Simulation summary

Calculations on an ordered monolayer of the thiol C10H5F17S (R-SH → RS* + ½ H2, R = 1H,1H,2H,2H-perfluorodecyl) on pristine (111) facet of Ag (2.32 molecules per nm², 1 per cell) with optB88-vdW on rev-vdW-DF2 geometries (remark: not checked against measurements; without the metal adatoms that real thiolates bind) yield an average reaction energy per adsorbate (uncoated surface and gas as reference, negative = favourable) of -1.84 eV. With r2SCAN+rVV10, we obtain for the reaction Ga(CH3)3(g) → Ga(CH3)2* + CH3* (dissociative adsorption) at two neighbouring rebonded atoms at a step's foot (bare Si and bare Si) on stepped silicon (001)-(2×1) surface, rebonded SB edge structure, all other surface sites capped by H (4.73 nm² cell) (remark: not checked against measurements) a product energy referenced to the separated reactants of -3.01 eV. Calculations on N on O's site next to a vacancy of O in alpha-quartz SiO2 (space group P3221) (charge -1, atom: Si with 1 N at 1.62 Å, 2 O at 1.66 to 1.67 Å and 1 Si at 2.41 Å, 1.3 Å from the defect) with PBEsol ΔSCF on r2SCAN geometries (remark: such values missed their lab check; the frozen core may make Si's shifts 10 to 20% too large) yield a change in silicon 2p binding energy from its perfect-crystal value of -2.83 eV. Calculations on the reaction Mg-O + H2O → Mg-OH + H-O of one molecule with one Mg-O bond in non-crystalline CaMgSi₂O₆ (at one 1.91 Å bond picked as typical, with the attacked Mg bonded to 4 O, and the leaving O to 1 Si, 1 Mg and 1 Ca at angles of 98° and 142° to the bond) with PBE0-D3(BJ) on r2SCAN+rVV10 geometries (remark: the same calculation in r2SCAN+rVV10 missed its lab check on reaction energies; a learned potential made the glass; other bonds change too; the search is unsure in glasses with a metal; the attacked bond doesn't fully break) yield a net reaction energy E_rxn (reference: molecule in vacuum and empty glass matrix, negative values favorable) of 0.71 eV. With rev-vdW-DF2, we obtain for an ordered monolayer of the phosphonic acid C6H7O3P (R-PO(OH)2 → RPO3H* + ½ H2, R = phenyl) on bare Mo(110) (4.77 molecules per nm², 2 per cell) an average number of bonds anchoring the adsorbate to the surface of 3 per molecule and a mean d(O_mol–Mo_surf) of 2.25 Å. With DFT (r2SCAN), we obtain for an O atom (bonded to 2 Ga and 1 Zn; 3.89 Å from the defect) at interstitial H (charge +1; as a hydroxyl; nearest metals In at 2.8 Å, Zn at 2.9 Å, In at 3.0 Å, Zn at 3.0 Å and In at 3.1 Å) in amorphous InGaZnO₄ with a low mass density of 5.24 g cm⁻³ (remark: not checked against measurements; a learned potential made the glass; includes a lasting rearrangement of the glass; without the cell's charged background, about 0.2 eV higher per unit of positive charge; with the core hole its sign may differ) an initial-state ΔBE(O 1s) vs. the O mean in the defect-free film of 0.13 eV and an initial-state contribution to the O 1s binding energy shift, referenced to the same atom with no defect present of 0.14 eV. Calculations on the gas-phase dissociative ionization e⁻ + ZrOI2 → ZrI2 + O⁺ + 2 e⁻ with CCSD(T)//ωB97X-D3(BJ) (remark: not checked against measurements; a large triples correction) yield a thermochemical threshold at 0 K of 21.25 eV. Calculations on a freestanding (111)-oriented cubic fluorite CeO₂ (Fm-3m) film 8 cation layers thick (bare) with r2SCAN+rVV10 (remark: not checked against measurements) yield a γ_surf (mean of both faces) of 1.05 J/m², an energy relative to the bulk cubic (fluorite, Fm-3m) phase of 210.0 meV per cation and an absolute electrostatic potential energy difference between the vacuum regions on either side of the slab of 0.00 eV. With r2SCAN on HSE06 geometries, we obtain for Al on Ti's site in anatase TiO2 (space group I41/amd) (charge 0, spin 1/2, about Cs symmetry, nucleus: Ti with 6 O at 1.88 to 2.28 Å, 2.28 Å from the atom with the most spin) (remark: a lower, rearranged state exists; in a test radical the isotropic part was over 25% off the all-electron value) an A_iso(⁴⁷Ti) of 2.43 MHz and an A_dip(⁴⁷Ti) (A∥ = A_iso + 2A_dip) of 0.09 MHz. Calculations on the reaction InMe3 → C3H8In* + H* (by C-H scission, with the H going to the surface's N; InMe3 = trimethylindium) on TiN (100), bare (1.16 nm² cell, gas at 10 Pa) with transition-state theory on r2SCAN+rVV10 (remark: this method missed its lab check on sticking probabilities; the product can fall back, so it assumes a further step that takes 1 s; with estimated vibrations) yield a base-10 logarithm of the per-site net rate in s⁻¹ at 150 °C, assuming no competing reactions of -14.8, a base-10 logarithm of the per-site net rate in s⁻¹ at 250 °C, assuming no competing reactions of -12.6, a base-10 logarithm of the per-site net rate in s⁻¹ at 350 °C, assuming no competing reactions of -12.8 and a base-10 logarithm of the per-site net rate in s⁻¹ at 450 °C, assuming no competing reactions of -13.0. Calculations on Pt on Si's site in MoSi2 (space group I4/mmm) (rich limits set by the pure elements or spontaneous vacancies, ignoring other compounds) with DFT (r2SCAN) (remark: not checked against measurements; may not be converged with the cell's size) yield a defect formation energy of dissolved Pt, Mo-rich chemical potentials, bulk Pt reference of 1.64 eV and a defect formation energy of dissolved Pt, Si-rich chemical potentials, bulk Pt reference of 2.35 eV. Calculations on intermetallic LaNiZn (space group P6̄2m) (r2SCAN structure) with r2SCAN + Boltzmann transport with a constant relaxation time (remark: this method missed its lab check on Hall coefficients for a constant mean free path) yield an ordinary Hall coefficient R_0 at 295 K in a weak field parallel to a (negative for electron-like carriers) of -2.22 ×10⁻¹⁰ m³/C, a low-field ordinary Hall coefficient R_H at 295 K for B ∥ c of 2.15 ×10⁻¹⁰ m³/C and a 295 K ordinary Hall coeff. (low field, avg. over directions, − for electrons, + for holes) of -0.763 ×10⁻¹⁰ m³/C.